DFT results

compound & system & method & remark & initial-state chemical shift of the O 1s binding energy from its mean in the defect-free film [eV] & initial-state contribution to the O 1s binding energy shift, referenced to the same atom with no defect present [eV] \\
\hline
amorphous InGaZnO₄ generated with a cooling rate of 270 K/ps & O atom (bonded to 1 In, 1 Ga and 1 Zn; 1.74 Å from the defect) at interstitial H (charge +1; as a hydroxyl; nearest metals Ga at 2.3 Å, Ga at 2.7 Å, Zn at 2.7 Å, In at 2.8 Å and Zn at 3.0 Å) & DFT (r2SCAN) & not checked against measurements; a learned potential made the glass; without the cell's charged background, about 0.2 eV higher per unit of positive charge; with the core hole its sign may differ & 0.56 & 0.52 \\